With DFT (PBEsol), we obtain for ScZnGa2 (P4/mmm, No. 123) a ratio of the highest to the lowest resistivity by direction of 1.12, a phonon-limited resistivity at 300 K along the best direction of 8.73 μΩ cm, a resistivity at 300 K of a square wire 8 nm wide of 22.6 μΩ cm, a Drude lifetime of the electrons at 300 K of 15.6 fs, a plasma energy in PBEsol of 5.78 eV and a phonon-limited resistivity at 77 K by Ziman's formula of 1.42 μΩ cm.
Calculations on MoSi2-type Ti2Zn with DFT (PBEsol) yield a ratio of the highest to the lowest resistivity by direction of 1.09, a phonon-limited resistivity at 300 K along the best direction of 44.95 μΩ cm and a resistivity at 300 K of a square wire 8 nm wide of 56.0 μΩ cm.
Calculations on ScNb3H8 (Pm-3m) with DFT (PBEsol) yield a ratio of the highest to the lowest resistivity by direction of 1.00, a phonon-limited resistivity at 300 K along the best direction of 28.89 μΩ cm, a resistivity at 300 K of a square wire 8 nm wide of 43.1 μΩ cm, a Drude lifetime of the electrons at 300 K of 11.1 fs, a plasma energy in PBEsol of 3.91 eV and a phonon-limited resistivity at 77 K by Ziman's formula of 4.56 μΩ cm.
Calculations on B2 PdAl (Pm-3m, No. 221) with DFT (PBEsol) yield a ratio of the highest to the lowest resistivity by direction of 1.00, a phonon-limited resistivity at 300 K along the best direction of 7.93 μΩ cm, a resistivity at 300 K of a square wire 8 nm wide of 19.3 μΩ cm, a Drude lifetime of the electrons at 300 K of 9.4 fs, a plasma energy in PBEsol of 8.11 eV and a phonon-limited resistivity at 77 K by Ziman's formula of 1.50 μΩ cm.
Calculations on LaCuGe2 (Cmcm, No. 63) with DFT (PBEsol) yield a ratio of the highest to the lowest resistivity by direction of 2.14, a phonon-limited resistivity at 300 K along the best direction of 28.88 μΩ cm, a resistivity at 300 K of a square wire 8 nm wide of 59.3 μΩ cm, a Drude lifetime of the electrons at 300 K of 12.1 fs, a plasma energy in PBEsol of 3.38 eV and a phonon-limited resistivity at 77 K by Ziman's formula of 6.74 μΩ cm.
With DFT (PBEsol), we obtain for antiperovskite La3AlN (Pm-3m) a ratio of the highest to the lowest resistivity by direction of 1.00, a phonon-limited resistivity at 300 K along the best direction of 32.26 μΩ cm and a resistivity at 300 K of a square wire 8 nm wide of 46.7 μΩ cm.
With DFT (PBEsol), we obtain for NiAs-type NbS a ratio of the highest to the lowest resistivity by direction of 1.05, a phonon-limited resistivity at 300 K along the best direction of 33.46 μΩ cm and a resistivity at 300 K of a square wire 8 nm wide of 42.4 μΩ cm.